WPbSSe3 in Pm, No. 6 by MS-B86bl => density of states within about 0.2 eV of the Fermi level 0.241 states/eV per atom